HSE06 + SOC gives valence-band holes in Mg3BiN (space group Pm-3m, No. 221) a Seebeck coefficient (1e+18 cm⁻³ doping, 300 K) of 381 μV K⁻¹, a Seebeck coefficient (1e+19 cm⁻³ doping, 300 K) of 193 μV K⁻¹ and a Seebeck coefficient (1e+20 cm⁻³ doping, 300 K) of 62 μV K⁻¹.
r2SCAN + SOC gives electron carriers in BaSrZnAs2 (space group Cmc2_1, No. 36) (remark: The undoped crystal's own electrons and holes change the coefficient by 10 μV/K or more up to 10¹⁸ per cm³ at 900 K, and the second set's often at heavier doping and lower temperature too. Those values hang on the gap, and on giving electrons and holes the same relaxation time. r2SCAN usually makes a gap too narrow. HSE06 gives these bands a gap of 1.08 eV) a Seebeck coefficient (1e+18 cm⁻³ doping, 300 K) of -399 μV K⁻¹, a Seebeck coefficient (1e+19 cm⁻³ doping, 300 K) of -217 μV K⁻¹, a Seebeck coefficient (1e+20 cm⁻³ doping, 300 K) of -77 μV K⁻¹ and a Seebeck coefficient (1e+21 cm⁻³ doping, 300 K) of -20 μV K⁻¹.